TeAsI in P21/m, sheet, 2 layers
functional: LDA
calculated band gap: 1.05 eV

LiNbO3-type MgTiO₃ in R3c, Ni_Ti defect, 1/8 substitution
functional: HSE06
calculated widest gap near the Fermi level: 2.989 eV
calculated gap between filled and empty levels: 2.989 eV
lab value: undoped MgTiO3 (R-3): band gap 3.7 eV (298 K)

CaPt₃P in I4mm, (100)-oriented surface, 6.0 Å thick layer
functional: PBEsol
calculated band gap: 0.00 eV
lab value: bulk CaPt3P (antiperovskite-based tetragonal, P4/nmm): band gap 0 eV (a metal, no gap)

Sr₃AuIn₃Ge₂ in P31m, neutral In_Ge defect, 27-site supercell, all Δμ = 0 relative to the elemental phases
functional: r²SCAN
remark: doubtful: it includes the strain energy of another functional's geometry
formation energy: 0.69 eV

In₄GaAs₅ in I4̄
functional: MACE-MPA-0 (machine-learned potential)
bulk modulus: 54 GPa

SnGe₅ in P2₁/m, (001)-oriented surface, 10.1 Å layer with hydrogen surface passivation
functional: LDA
remark: doubtful: it includes the strain energy of another functional's geometry
surface energy relative to the bulk and H2 molecules: 0.280 J/m²

Ti₂RhPtCu₂Al₂ in P4̄m2, neutral Rh_Al defect, 32-atom supercell
functional: HSE03
density of states within about 0.4 eV of the Fermi level: 0.505 states/eV per atom

beta-SeO2 in Pmc21, Sn substituting for Se (site 1 of 2), 1 in 16
functional: PET-OMat-S+D3(BJ) (machine-learned potential)
substitution energy: -2.09 eV

rock-salt HfC, Ni_Hf defect, 1/16 substitution
functional: HSE06
substitution energy: 6.22 eV

FeCoHfSi₂ in I4̄m2, (100)-oriented surface, 7.5 Å thick layer
functional: HSE06
work function: 4.62 eV

Nb₂CSSe in P3m1, Si_C defect, 1/7 substitution
functional: TM
remark: doubtful: it includes the strain energy of another functional's geometry
substitution energy: 2.15 eV

Mg₄Zr₅ in I4/mmm, (100)-oriented surface, 18.8 Å thick layer
functional: vdW-DF3-opt1
work function: 3.49 eV

Bi₂Se₂Te in R3m
functional: LDA
mean electron effective mass: 0.15 m_e

In₃B₂PAs₄ in Imm2, (010)-oriented surface, 7.6 Å thick layer
functional: rev-vdW-DF2
density of states within about 0.2 eV of the Fermi level: 0.172 states/eV per atom

Nb₂Mo₂C₃ in C2/m, Hf_Nb defect, 1/8 substitution
functional: HSE06
density of states within about 0.4 eV of the Fermi level: 0.301 states/eV per atom

RbAgH2Br4 in I222, (010) surface, 12.1 Å film
functional: HISS
calculated band gap: 4.92 eV